Computed values

Q: What does r2SCAN meta-GGA give for Mn3Al9Si in P63/mmc?
A: The magnetic moment on the manganese atom is 1.94 μB and the magnetic moment on the silicon atom is -0.06 μB.

Q: What does r2SCAN meta-GGA give for Y5Sc in Cmmm?
A: The magnetic moment on the scandium atom is 0.82 μB.

Task: estimate the r2SCAN meta-GGA result for ScTaCoRu in P4mm.
Answer: magnetic moment on the scandium atom -0.09 μB, magnetic moment on the tantalum atom -0.07 μB, magnetic moment on the cobalt atom 1.45 μB and magnetic moment on the ruthenium atom 0.07 μB

Q: What does r²SCAN+U+rVV10 give for NaVBr4 in P-1?
A: The magnetic moment on the vanadium atom is 1.88 μB.

Task: estimate the r2SCAN meta-GGA result for Co5IrPt6 in Immm.
Answer: magnetic moment on the iridium atom 0.73 μB

Q: What does r²SCAN+rVV10 give for C24H30N8NiO12 in P-1?
A: The magnetic moment on the nickel atom is 1.40 μB.

Q: What does r²SCAN+U give for Fr3CrF6 in Fm-3m?
A: The magnetic moment on the chromium atom is 2.42 μB.

Q: What does r²SCAN+rVV10 give for LiPu3Cl8 in R-3m?
A: The magnetic moment on the plutonium atom is 5.28 μB.